Q: What does rSCAN give for ReFeGe in P63/mmc?
A: The mean density of states in a window of roughly ±0.2 eV centred on E<sub>F</sub> is 0.805 states/eV per atom, the spin polarisation of the electronic states near the Fermi level is -48.38 % and the maximum local spin moment is 2.372 Bohr magnetons.

Task: estimate the r²SCAN result for rhombohedral iron indium silicide (Fe<sub>6</sub>InSi) in R-3m (FM spin arrangement).
Answer: mean density of states in a window of roughly ±0.2 eV centred on E<sub>F</sub> 0.684 states/eV per atom, spin polarisation of the electronic states near the Fermi level -45.88 % and maximum local spin moment 2.617 Bohr magnetons

Q: What does DFT-LDA give for tetragonal manganese iron germanide (MnFeGe<sub>2</sub>) in P4/mmm?
A: The mean density of states in a window of roughly ±0.2 eV centred on E<sub>F</sub> is 0.855 states/eV per atom, the average v<sub>F</sub> is 2.842 10⁵ m/s, the spin polarisation of the electronic states near the Fermi level is -36.78 % and the maximum local spin moment is 0.665 Bohr magnetons.

Q: What does vdW-DF-cx give for monoclinic zirconium tantalum carbide (Zr<sub>2</sub>Ta<sub>2</sub>C<sub>3</sub>) in C2/m (under 1.5 GPa pressure)?
A: The mean density of states in a window of roughly ±0.2 eV centred on E<sub>F</sub> is 0.290 states/eV per atom.

Q: What does GGA-PBEsol give for rhombohedral Ag<sub>5</sub>Sn intermetallic in R32?
A: The mean density of states in a window of roughly ±0.2 eV centred on E<sub>F</sub> is 0.266 states/eV per atom.

Task: estimate the SCAN result for monoclinic NbPt intermetallic in P2/m.
Answer: mean density of states in a window of roughly ±0.2 eV centred on E<sub>F</sub> 0.450 states/eV per atom

Q: What does LDA+SOC give for Li3Ge in Fm-3m?
A: The mean density of states in a window of roughly ±0.2 eV centred on E<sub>F</sub> is 0.329 states/eV per atom.

Q: What does HSEsol give for C11b Cr<sub>2</sub>Al in I4/mmm (under 4 GPa pressure)?
A: The mean density of states in a window of roughly ±0.2 eV centred on E<sub>F</sub> is 0.457 states/eV per atom and the average v<sub>F</sub> is 5.038 10⁵ m/s.

Task: estimate the HSE result for tetragonal Ti<sub>5</sub>Rh<sub>4</sub>Al intermetallic in P4/mmm (keeping the Ti<sub>5</sub>Mo<sub>4</sub>Al lattice).
Answer: mean density of states in a window of roughly ±0.2 eV centred on E<sub>F</sub> 0.872 states/eV per atom

Task: estimate the vdW-DF3-opt2 result for YZrGe in I4/mmm.
Answer: mean density of states in a window of roughly ±0.2 eV centred on E<sub>F</sub> 1.152 states/eV per atom

Q: What does vdW-DF-cx give for cubic barium antimonide (BaSb) in Fm-3m?
A: The mean density of states in a window of roughly ±0.2 eV centred on E<sub>F</sub> is 1.432 states/eV per atom, the average v<sub>F</sub> is 4.008 10⁵ m/s and the ΔE (vs. P-62m phase) is 258.5 meV per atom.

Q: What does r2SCAN+D3(BJ) give for trigonal NbPt<sub>2</sub>SSe<sub>5</sub> in P3m1?
A: The mean density of states in a window of roughly ±0.2 eV centred on E<sub>F</sub> is 0.278 states/eV per atom.